{"compound": "Ca6Si2NF", "space_group": "Fm-3m", "method": "r2SCAN+SOC", "valence-band Δ_SO [eV]": 0.025, "hole-band spin splitting [meV]": 0.00, "VB spin-splitting coefficient α [eV Å]": 0.00, "spin-splitting energy ΔE (CB) [meV]": 0.00, "linear spin-splitting coefficient of the conduction band [eV Å]": 0.00}
{"compound": "Hg2SiTe4", "space_group": "I-4", "method": "r2SCAN+SOC", "valence-band Δ_SO [eV]": 0.75, "hole-band spin splitting [meV]": 0.00, "VB spin-splitting coefficient α [eV Å]": 0.11, "spin-splitting energy ΔE (CB) [meV]": 0.00, "linear spin-splitting coefficient of the conduction band [eV Å]": 0.31}
{"compound": "wurtzite AlSb", "method": "r2SCAN+SOC", "valence-band Δ_SO [eV]": 0.67, "hole-band spin splitting [meV]": 0.00, "spin-splitting energy ΔE (CB) [meV]": 2, "linear spin-splitting coefficient of the conduction band [eV Å]": 0.28}
{"compound": "BaHfSeS2", "space_group": "P4/mmm", "method": "r2SCAN+SOC", "valence-band Δ_SO [eV]": 0.13, "hole-band spin splitting [meV]": 0.00, "VB spin-splitting coefficient α [eV Å]": 0.00, "spin-orbit split-off energy of the conduction band [eV]": 0.22, "spin-splitting energy ΔE (CB) [meV]": 0.00}
{"compound": "Sr2HfTiO6", "space_group": "Fm-3m", "method": "r2SCAN+SOC", "valence-band Δ_SO [eV]": 0.018, "hole-band spin splitting [meV]": 0.00, "VB spin-splitting coefficient α [eV Å]": 0.00, "spin-orbit split-off energy of the conduction band [eV]": 0.081, "spin-splitting energy ΔE (CB) [meV]": 0.00}
{"compound": "NaBa2IO6", "space_group": "Fm-3m", "method": "r2SCAN+SOC", "valence-band Δ_SO [eV]": 0.018, "hole-band spin splitting [meV]": 0.00, "VB spin-splitting coefficient α [eV Å]": 0.00, "spin-splitting energy ΔE (CB) [meV]": 0.00, "linear spin-splitting coefficient of the conduction band [eV Å]": 0.00}
{"compound": "Ba2GaSbO6", "space_group": "Fm-3m", "method": "r2SCAN+SOC", "valence-band Δ_SO [eV]": 0.018, "hole-band spin splitting [meV]": 0.00, "VB spin-splitting coefficient α [eV Å]": 0.00, "spin-splitting energy ΔE (CB) [meV]": 0.00, "linear spin-splitting coefficient of the conduction band [eV Å]": 0.00}
{"compound": "Li9NS3", "space_group": "Pm-3m", "method": "r2SCAN+SOC", "valence-band Δ_SO [eV]": 0.029, "hole-band spin splitting [meV]": 0.00, "VB spin-splitting coefficient α [eV Å]": 0.00, "spin-splitting energy ΔE (CB) [meV]": 0.00, "linear spin-splitting coefficient of the conduction band [eV Å]": 0.00}